First-principles data

crystal  symmetry  case  functional  remark  result  measured
TiRuNi2  P4/mmm  -  r2SCAN  -  volume 12.3 Å³ per atom  -
LaNaOSe  No. 129  -  r2SCAN+D3(BJ)  doubtful  hole mass (harmonic mean over directions) 0.706 m_e  -
AgSTl  No. 187  -  r2SCAN  -  formation energy -0.28 eV per atom  AgSTl (phase not stated): formation enthalpy = -72.9 kJ/mol (298 K, EMF)
B3PAsSb  P3m1  +1.6% uniaxial strain along [0001]  MACE-MPA-0 (machine-learned potential)  -  volume 14.8 Å³ per atom  -
BeGe2P4Pb  No. 82  -  MS0  -  volume 21.5 Å³ per atom  -
CuHf4Pd  No. 123  -  SevenNet-0 (machine-learned potential)  -  formation energy -0.32 eV per atom  -
AlMg2NaS4  No. 121  under biaxial strain of +2.4% in the (100) plane, other dimensions fixed  PBEsol  -  calculated band gap 2.99 eV  -
Hf3NbC4  Pmmm  -  PET-OMAD-S (machine-learned potential)  -  bulk modulus 246 GPa  -
Ag3Cu3Pt2  No. 69  -  r2SCAN  -  formation energy 0.00 eV per atom  -
Rb2TeO3  P321  +1.5% biaxial strain in the (0001) plane, other dimensions held  PBEsol  -  energy relative to the unstrained cell 1.923 meV/atom; mean in-plane stress, positive in tension 0.872 GPa  -
AlBN2  No. 31  (001) plane strained biaxially by -0.5%  r2SCAN  -  longest distance from N to its first shell of neighbours 1.866 Å; strain normal to the (001) plane 0.320 %  -
Al2Ga2InP5  No. 119  -  HSE12s  -  calculated band gap 2.06 eV  -